DFT results

Ir5 Rh3 (Pmm2) by r2SCAN meta-GGA => second-order elastic constant C44 243 GPa, second-order elastic constant C55 244 GPa, second-order elastic constant C66 167 GPa
C₂₄H₂₄N₂O₈ (P-1) by r2SCAN+rVV10 => second-order elastic constant C45 -1.3 GPa, second-order elastic constant C46 -0.8 GPa, second-order elastic constant C56 -0.4 GPa
C7H7BrO (P21) by r2SCAN+rVV10 => second-order elastic constant C11 16.1 GPa, second-order elastic constant C12 11.7 GPa, second-order elastic constant C13 8.9 GPa, second-order elastic constant C22 21.8 GPa, second-order elastic constant C23 10.1 GPa, second-order elastic constant C33 18.7 GPa
Al4 Ni5 Zn1 (P4/mmm) by r2SCAN meta-GGA => second-order elastic constant C11 218 GPa, second-order elastic constant C12 155 GPa, second-order elastic constant C13 155 GPa, second-order elastic constant C33 212 GPa, second-order elastic constant C44 132 GPa, second-order elastic constant C66 132 GPa